First-principles data

transition-state theory on HSE06-D3(BJ)//r2SCAN+rVV10 run on dehydrated amorphous SiO2 with 1.4 free OH groups per nm² and strained, exposed Si atoms, reaction SnCl4 → SnCl3* + Cl* (opening one of the surface's Si-O bonds), cell footprint 1.45 nm², gas pressure set to 10 Pa (remark: r2SCAN+rVV10 missed its lab check on sticking probabilities; an unconfirmed saddle; one patch of a glass that a learned potential made; the slab has a lower form; with estimated vibrations) finished: Arrhenius activation energy of the reaction from the adsorbed state (250 °C) = 0.68 eV, log10 of the rate constant of the reaction from the adsorbed state in s⁻¹ (250 °C) = 6.6, log10 of the reverse rate constant in s⁻¹ (250 °C) = -10.4, log10 of the reaction probability per collision (250 °C) = -2.1